Computed values

At the LDA level, a (100)-oriented surface of tetragonal WPt$_4$Cu$_3$ in I4/mmm, no. 139 (7.8 Å film) (remark: doubtful: it includes the strain energy of another functional's geometry) shows a surface energy of 2.8 J/m2.
According to PET-OMAD-S (machine-learned potential), the (110) surface of ScPt5Zn4 in P4/mmm (4.1 Å film) has a surface energy of 1.6 J/m2.
At the PBEsol level, a (110)-oriented surface of tetragonal MnFe$_2$PtNi$_2$ in P4mm, no. 99 (3.7 Å film) (remark: not the ground state) shows a surface energy of 2.4 J/m2.
According to r²SCAN+rVV10, the (11-20) surface of CoPt3 in R-3m (8.2 Å film) (remark: doubtful: it includes the strain energy of another functional's geometry) has a surface energy of 2.6 J/m2.
At the r²SCAN level, a (100)-oriented surface of monoclinic IrIn in C2/m, no. 12 (17.4 Å film) (remark: doubtful: the cells may differ in a second way, such as a distortion that only some of them made, so their differences needn't come from the stated change) shows a surface energy of 1.9 J/m2.
At the LDA level, a (010)-oriented surface of monoclinic HgGeSe in P2$_1$/m, no. 11 (7.9 Å film) (remark: doubtful: it includes the strain energy of another functional's geometry) shows a surface energy of 0.4 J/m2.
At the HSE06 level, a (10-11)-oriented surface of AlB2-type YB$_2$ (6.8 Å film) (remark: doubtful: it includes the strain energy of another functional's geometry) shows a surface energy of 1.9 J/m2.
At the MS-B86bl level, the (100) surface of SrPdAgAs2 in P4/nmm (6.6 Å film) (remark: doubtful: it includes the strain energy of another functional's geometry) shows a surface energy of 0.8 J/m2.
At the LDA level, a (110)-oriented surface of cubic CoNiAs in F-43m, no. 216 (7.6 Å film) (remark: doubtful: it includes the strain energy of another functional's geometry) shows a surface energy of 1.7 J/m2.
At the r²SCAN level, the (10-11) surface of Pt3Pd2Zn4 in P-3m1 (10.1 Å film) shows a surface energy of 1.5 J/m2.
According to PBEsol, the (001) surface of Fe2Pt2Ni5 in C2/m (18.7 Å film) has a surface energy of 1.9 J/m2.
According to r²SCAN+rVV10, a (100)-oriented surface of monoclinic CrPtNi$_3$ in C2/m, no. 12 (19.0 Å film) has a surface energy of 2.6 J/m2.
According to HSE06, a (100)-oriented surface of tetragonal Sr$_2$CuO$_2$ClBr in I4mm, no. 107 (3.9 Å film) (remark: doubtful: it includes the strain energy of another functional's geometry) has a surface energy of 0.6 J/m2.
According to LDA, a (100)-oriented surface of tetragonal Zr$_2$PtSi$_2$ in P4/mbm, no. 127 (6.3 Å film) (remark: doubtful: it includes the strain energy of another functional's geometry) has a surface energy of 2.2 J/m2.
According to LDA, a (100)-oriented surface of tetragonal La$_4$Ag$_3$Sn in I4/mmm, no. 139 (10.8 Å film) (remark: doubtful: it includes the strain energy of another functional's geometry) has a surface energy of 0.9 J/m2.
At the PBEsol level, a (110)-oriented surface of tetragonal V$_3$W$_5$ in P4/mmm, no. 123 (4.4 Å film) shows a surface energy of 3.4 J/m2.